Simulation summary

Q: What does DFT-PBEsol give for the antimony interstitial (Sb(i)) in BN (space group F-43m, No. 216) (in the lowest form on its migration path) (remark: depends on the cell's size; a rival form or path lies close; not checked against measurements)?
A: The relaxation volume in charge state +3 with the Fermi level at the valence band maximum is 24.4 Å3 and the relaxation volume ΔV_rel of the +3 charge state, Fermi energy at the conduction band edge is 25.7 Å3.

Task: estimate the r2SCAN+rVV10 on rev-vdW-DF2 geometries result for an ordered monolayer of the amine C10H6F17N (R-NH2 → RNH2*, R = 1H,1H,2H,2H-perfluorodecyl) on bare α-Al2O3(1-102) (remark: not checked against measurements; a small difference, which magnifies errors).
Answer: reaction energy per additional molecule as coverage goes from 2.05 to 2.74 nm⁻² (negative if favourable) -2.3 eV and reaction energy per additional molecule as coverage goes from 2.74 to 3.08 nm⁻² (negative if favourable) -2.8 eV

Q: What does r2SCAN+rVV10//rev-vdW-DF2 give for the elementary step CH3NHCH2CH2N(CH3)CH3* + * → CH3N(CH3)CH2CH2NCH3* + H* on NiAl(100) with Al termination (remark: not checked against measurements)?
A: The reaction energy with each species adsorbed separately is -0.79 eV.

Q: What does HSE06 ΔSCF on r2SCAN+rVV10 geometries give for a Hf atom (in Cl2HHfO; bonded to O and 2 Cl, and to 3 O of the surface) of the adsorbed product of the step O-HfCl3* + H2O → O-HfCl2(OH)* + HCl (earlier: HfCl4 binds at O-H and loses Cl as HCl) on hydroxylated m-ZrO2(001) slab with 7.5 bridge-bonded OH per nm² of surface (coverage 0.93 per nm²) (remark: not checked against measurements; the product may have lower forms; less sure for a transition metal in a compound)?
A: The Hf 4f7/2 BE shift from Hf with 4 bonded Cl neighbors in HfCl4 vapor is -2.48 eV.

Q: What does RPBE on r2SCAN geometries give for calcium replacing titanium (Ca(Ti)) in TiSi (space group Pnma, No. 62) (remark: not checked against measurements)?
A: The solution energy of Ca relative to bulk Ca and bulk Ti is 2.36 eV.

Task: estimate the ωB97M-V/SMD//B3LYP-D4 with no outer waters result for the Mn(C6H4O2)2(H2O)²⁻ ion in water solution (distorted trigonal bipyramidal, sextet, ligand bound by 4 phenolic O; ligand, in any protonation state: catecholate).
Answer: Mn IAO atomic charge 1.39 e, mean intrinsic atomic orbital charge per catecholate ligand -1.68 e, q_IAO(H2O ligand) -0.03 e, intrinsic atomic orbital (IAO) charge of the most positive hydrogen 0.414 e and net spin population (α − β) on Mn 4.76

Q: What does RPBE on r2SCAN geometries give for lanthanum replacing osmium (La(Os)) in OsAl (space group Pm-3m, No. 221) (remark: not checked against measurements)?
A: The solution energy of La relative to bulk La and bulk Os is 2.83 eV.

Task: estimate the ωB97X-D3(BJ) result for the saddle point for the gas-phase SiBr3Cl + HCl → SiBr2Cl2 + HBr protonolysis reaction (singlet path).
Answer: r(H–Br) for the bond being formed 1.86 Å and MBO of the forming H–Br bond 0.30

Q: What does r2SCAN+rVV10 give for a (0001)-cut slab of B4 (wurtzite, P63mc) AlN with 2 cationic layers and vacuum on both sides (2×2 cell, with 3 × (F⁻ added on the positive face and H⁺ added on the negative face) per 33 Å² cell) (remark: not checked against measurements)?
A: The cation layer 1 effective coordination number (layers numbered from the +P face) is 4.6.

Q: What does LAK on r2SCAN geometries give for a Ga atom (bonded to 5 O; 2.42 Å from the defect) at interstitial H (charge -1; as a hydroxyl; nearest metals Ga at 2.4 Å, Ga at 2.4 Å, Ga at 2.9 Å, Ga at 3.3 Å and Ga at 3.4 Å) in Ga2O3 in the amorphous state (remark: such values missed their lab check; a learned potential made the glass; metals trap two of the electrons; includes a lasting rearrangement of the glass)?
A: The nuclear quadrupole coupling constant C_Q of ⁷¹Ga is -25.1 MHz.

Task: estimate the r2SCAN+rVV10 result for an O atom (in OH; bonded to H, and to Si of the surface; donating an H bond to N) of reacted HCOOH (split into OH (on Si) and CHO (on N and Si)) on pristine β-Si3N4(0001) (coverage 0.67 per nm²) (remark: the surface is metastable, as it has a lower form; other products may be lower).
Answer: length of the O–H bond 0.99 Å, oxygen–silicon bond distance to the surface 1.60 Å, H···N hydrogen-bond length (as donor) 1.81 Å and vertical position with respect to the top non-H surface atom prior to adsorption 1.1 Å

Q: What does r2SCAN on r2SCAN+rVV10 geometries give for an N atom (in CH3N; bonded to C, and to 3 Cu of the surface) of the adsorbed product of the step NMe2* → NMe* + CH3* (earlier: NMe2 is adsorbed alone) on clean Cu(111) (coverage 1.14 per nm²) (remark: the product may have lower forms)?
A: The Bader effective charge of nitrogen in the ground state is -1.11 e, the Q_Bader of N (final state, incl. core-hole charge) is -1.15 e and the gain in QTAIM electron population of the adsorbate due to the core hole (exaggerates the charge transfer) is 0.91.

Q: What does binary-encounter-Bethe (BEB) theory on Hartree-Fock orbitals with an ωB97M-V threshold give for gaseous PCl2(NHtBu) (name: (tert-butylamino)dichlorophosphine) (remark: this method missed its lab check)?
A: The total electron-impact ionization cross section at the peak is 21.3 Å².

Task: estimate the LDA on r2SCAN+rVV10 geometries result for a shorted capacitor of polar (Pca21) Hf0.5Zr0.5O2 (001) between Ti-ended TiN(111) electrodes (8 cation planes thick, ordered alloy, rock-salt TiN strained to fit the film, abrupt single-domain model, polarization counted from cubic fluorite, with W in place of the metal of the electrode's first plane at its top interface, at the top electrode) (remark: the same calculation in r2SCAN+rVV10 missed its lab check; includes any change in the interface's bonding).
Answer: change in the interfacial barrier E_C − E_F on ferroelectric switching (P away from minus toward the electrode) -0.28 eV

Task: estimate the ωB97M-V/C-PCM//B3LYP-D4 result for the aqueous cleavage of the Zn-O bond of Zn(OH)(H2O)2-OZn(OH)(H2O)2 (a cluster model of an oxide of In, Ga, Zn or Sn, such as IGZO or ITO) by oxalic acid (3 further explicit waters, etchant at 1 mol/L, a path on which the metal first binds the new group) (remark: this method missed its lab check; includes the metal's uptake of water; the metal may hold too few waters; forms with a further bridge, which can be much lower, were left out).
Answer: G(reactant complex) − G(separated reactants) at 25 °C -79.8 kJ mol⁻¹, Gibbs free energy of the first transition state (Zn-O bond formation) relative to the separated reactants at 25 °C -80.2 kJ mol⁻¹, ΔG(INT1) at 25 °C relative to separated reactants (scissile bond intact, incoming non-water ligand coordinated to the metal) -97.2 kJ mol⁻¹ and relative free energy of the bond-intact second intermediate bearing a new non-aqua ligand on the metal (25 °C, sum of isolated reactants set to zero) -118.8 kJ mol⁻¹

Task: estimate the r2SCAN ΔSCF result for a defect pair of an oxygen monovacancy and the hydrogen interstitial (V(O)–H(i)) in bromellite (BeO) (charge +1, atom: Be with 3 O at 1.58 Å, 1.9 Å from the defect) (remark: such values missed their lab check, which had only other elements; the H fills the vacancy).
Answer: Be 1s core-level binding energy shift from the defect-free crystal 1.10 eV

Q: What does PBEsol ΔSCF on r2SCAN+rVV10 geometries give for a Br atom (bonded to H, and to Hf of the surface; donating an H bond to F) of intact adsorbed HBr on amorphous HfO2 with a surface fluorine density of 6.7 nm⁻² (coverage 0.84 per nm²) (remark: its lab check passed, but had no case like this; one small patch, and a learned potential made the glass; the surface is metastable, as it has a lower form; at best metastable, as a reacted form is lower; a bond of the surface opens)?
A: The BE(Br 3d5/2) relative to E_vac of the surface prior to adsorption (single-line experimental calibration) is 75.74 eV.

Q: What does DFT-r2SCAN give for an In atom (bonded to 5 O; 3.83 Å from the defect) at an O vacancy with one H 3.6 Å away (charge -1; as H on metal; the missing O was bonded to 2 In and 2 Zn; the metals nearest to the vacant site are In at 1.8 Å, In at 2.1 Å, Zn at 2.3 Å, Zn at 2.4 Å and In at 3.5 Å) in amorphous oxide with a metal composition of In:Ga:Zn = 1:1:4 (remark: not checked against measurements; a learned potential made the glass; it may ionize in a larger cell; metals trap two of the electrons, and in HSE06 such forms are almost never as stable as charge +1; without the cell's charged background, about 0.2 eV higher per unit of positive charge; with the core hole its sign may differ)?
A: The In 1s XPS binding energy shift (initial-state approximation) referenced to the mean of all In sites in the defect-free film is -0.21 eV and the In 1s BE shift (initial state only, same atom, defective minus pristine) is -0.14 eV.

Task: estimate the DFT-PBEsol result for wurtzite GaN alloyed with Lu at 33.3% of the cation sites ((0001) film at -3% biaxial strain, one quasi-random Ga32Lu16N48 cell, uniform polarization reversal through the layered hexagonal structure) (remark: not checked against measurements).
Answer: ΔE_sw (switching barrier) 457.6 meV per formula unit, energy offset of the reversed-polarization state from the starting state, without dopant migration 2.5 meV per formula unit and spontaneous polarization P_s (half the switched charge along c) 126.3 μC/cm2

Task: estimate the optB88-vdW//rev-vdW-DF2 result for the reaction CNH* → NH* + C* on theta-CuAl2(101) with mixed Al/Cu termination (remark: the same calculation in rev-vdW-DF2 missed its lab check).
Answer: activation energy from the adsorbed reactant 0.91 eV

Task: estimate the r2SCAN+rVV10 result for one CH4 molecule in As2Se3 in the amorphous state (at one cell's lowest site, centred 3.05 Å from the nearest atom of the undisturbed glass, closest contact H to As 2.98 Å, at rest) (remark: a learned potential made the glass).
Answer: total Bader charge of the molecule -0.03 e, maximum bond length in the molecule 1.094 Å, displacement of the most displaced atom of the amorphous host 0.99 Å and glass-network distortion energy ΔE_dist 0.12 eV

Q: What does r2SCAN+rVV10 on rev-vdW-DF2 geometries give for an ordered monolayer of the alkyne C8H6 (R-C≡CH → RCC* + ½ H2, R = phenyl) on clean Co(0001) (3.17 molecules per nm², 1 per cell) (remark: this kind of calculation missed its lab check; such changes were mostly too negative)?
A: The ΔWF upon coating is -1.31 eV.

Q: What does PBEsol ΔSCF on HSE06 geometries give for an Al atom (bonded to 5 O at 1.79 to 2.12 Å; bonded to the added O; 2.7 Å into the amorphous Al2O3 from the interface) at interstitial O (charge 0; 2.9 Å into the amorphous Al2O3 from the interface) in a stack of amorphous Al2O3/amorphous InGa3Zn2O8 heterostructure (remark: atoms' shifts narrowly missed their lab check; one small model of the interface; includes a wider rearrangement of the stack; the frozen core made Al's shifts 12% off in test molecules)?
A: The Al 2p core-level shift relative to the same atom in the defect-free structure is -0.10 eV, the ΔE_B^initial(Al 2p) vs. the same atom without the defect is -0.03 eV and the contribution of final-state screening to the aluminum 2p XPS shift compared with the same atom without the defect is -0.07 eV.

Q: What does r2SCAN+rVV10 give for antipolar Pbca-Hf0.25Zr0.75O2 with 3.12% of the host cations replaced by magnesium and 1.56% of the oxygen sites left vacant to compensate (stress-free, one quasi-random Zr24Hf7MgO63 cell)?
A: The mean atomic charge of Mg from Bader analysis is 1.77 e, the mean atomic charge of Zr from Bader analysis is 2.69 e, the mean atomic charge of Hf from Bader analysis is 2.73 e and the mean atomic charge of O from Bader analysis is -1.35 e.